DFT results

compound & space group & functional & result & observed \\
\hline
iron(III) fluoride (FeF3) & Cmcm & r2SCAN+U & heat of formation -2.51 eV atom⁻¹ & FeF3 (trigonal, R-3c): formation enthalpy = -1042 kJ/mol \\
ScNb2Pd & Pmma & r2SCAN & density 7.80 g/cc; E_hull (compound itself excluded from the hull) 9 meV atom⁻¹; cohesion energy 5.69 eV atom⁻¹; density of states at the Fermi level 0.98 per eV per atom & - \\
AlSi5B23 & Cm & derived from diffusion Monte Carlo on cohesion (with LDA's fixed nodes) and from the RPA on formation and cohesion (on r2SCAN's orbitals) & RPA underestimation of the cohesive energy 0.37 eV atom⁻¹ & - \\
scandium(III) telluride (Sc2Te3) & Pnma & r2SCAN+rVV10 & heat of formation -1.35 eV atom⁻¹ & - \\